anatase TiO$_2$/SiO$_2$ (100) superlattice, 3 and 1 cation planes in turn, stress-free, space group Pmma, the ideal anatase cell's axes; PBEsol on r2SCAN+rVV10 geometries (remark: not checked against measurements); mean Born effective charge of Ti along a: 5.85 e; mean Born effective charge of Ti along b: 6.55 e; mean Born effective charge of Ti along c: 5.35 e; mean Born effective charge of Si along a: 4.99 e; mean Born effective charge of Si along b: 3.99 e; mean Born effective charge of Si along c: 4.37 e
Pb-doped Sr$_4$Ti$_3$O$_{10}$ (Ruddlesden-Popper phase, 2 Sr replaced per 2 formula units), lowest-energy configuration found, zero stress, SG P$\bar{1}$, ideal RP-cell axes a ≤ b; PBEsol on r2SCAN+rVV10 geometries (remark: not checked against measurements); mean Born effective charge of Ti along a: 7.11 e; mean Born effective charge of Ti along b: 6.70 e; mean Born effective charge of Ti along c: 6.45 e; mean Born effective charge of O along a: -3.22 e; mean Born effective charge of O along b: -3.10 e; mean Born effective charge of O along c: -3.09 e
rutile-phase TiO$_2$ containing 3 P and 1 Li in place of Ti atoms per 16 formula units, stress-free P1 cell, most stable atomic arrangement found, axes from the ideal rutile unit cell (a ≤ b); PBEsol on r2SCAN+rVV10 geometries (remark: not checked against measurements; the rutile cell can't hold a distortion that may lower it); mean Born effective charge of Ti along a: 5.24 e; mean Born effective charge of Ti along b: 5.28 e; mean Born effective charge of Ti along c: 6.67 e; mean Born effective charge of Li along a: 1.22 e; mean Born effective charge of Li along b: 1.32 e; mean Born effective charge of Li along c: 1.35 e
perovskite-phase CaTiO$_3$ with 2 gadolinium substituted for calcium and 1 calcium vacancy for every 8 formula units, most stable of the arrangements considered, mechanically free, symmetry Pm, pseudocubic a, b, c from shortest to longest; PBEsol on r2SCAN+rVV10 geometries (remark: not checked against measurements); mean Born effective charge of Ti along a: 6.79 e; mean Born effective charge of Ti along b: 6.48 e; mean Born effective charge of Ti along c: 6.49 e; mean Born effective charge of O along a: -3.08 e; mean Born effective charge of O along b: -2.99 e; mean Born effective charge of O along c: -3.02 e
rutile-phase TiO$_2$ containing 2 Ga and 1 Mo in place of Ti atoms per 16 formula units, stress-free Cm structure, most stable atomic arrangement found, ideal rutile cell setting (a ≤ b); PBEsol on r2SCAN+rVV10 geometries (remark: not checked against measurements); mean Born effective charge of Ti along a: 5.95 e; mean Born effective charge of Ti along b: 5.95 e; mean Born effective charge of Ti along c: 7.42 e; mean Born effective charge of Ga along a: 3.95 e; mean Born effective charge of Ga along b: 3.95 e; mean Born effective charge of Ga along c: 3.99 e
anatase TiO$_2$/ZrO$_2$ (001) superlattice, alternating 2 and 1 cation layers, stress-free, space group C2/c, axes of the ideal anatase cell with a ≤ b; PBEsol on r2SCAN+rVV10 geometries (remark: not checked against measurements); mean Born effective charge of Ti along a: 6.12 e; mean Born effective charge of Ti along b: 6.12 e; mean Born effective charge of Ti along c: 5.25 e; mean Born effective charge of Zr along a: 5.35 e; mean Born effective charge of Zr along b: 5.35 e; mean Born effective charge of Zr along c: 5.64 e
perovskite BaTiO3 with 3 Y for Ba and 3 Al for Ti in 8 formula units, one quasi-random cell, stress-free, space group P1, pseudocubic axes a ≤ b ≤ c; PBEsol on r2SCAN+rVV10 geometries (remark: not checked against measurements); mean Born effective charge of Ti along a: 5.85 e; mean Born effective charge of Ti along b: 6.36 e; mean Born effective charge of Ti along c: 6.23 e; mean Born effective charge of Al along a: 3.94 e; mean Born effective charge of Al along b: 3.32 e; mean Born effective charge of Al along c: 3.30 e